| crystal | space group | theory | result |
|---|---|---|---|
| cubic Fr2AgAlCl6 | Fm-3m, no. 225 | r2SCAN+rVV10 | nearest neighbours (Al–Cl) 2.35 Å; nearest neighbours (Ag–Cl) 2.76 Å; nearest neighbours (Fr–Cl) 3.62 Å |
| rhombohedral Ti4MoC5 | R-3m, no. 166 | r2SCAN | mean Bader basin volume (Ti) 7.8 Å³; mean Bader basin volume (Mo) 10.9 Å³; mean Bader basin volume (C) 11.9 Å³ |
| AsPO5 | P212121 | r2SCAN | shear modulus 76.4 GPa; Young's modulus 189 GPa; Poisson ratio 0.24; density 3.92 g/cm³; hydrostatic bulk modulus 112 GPa; universal anisotropy index 1.5 |
| tetragonal TaMoGa | I4mm, no. 107 | r2SCAN | elastic constant (C11) 313 GPa; elastic constant (C12) 152 GPa; elastic constant (C13) 133 GPa; elastic constant (C33) 366 GPa; elastic constant (C44) 103 GPa; elastic constant (C66) 135 GPa |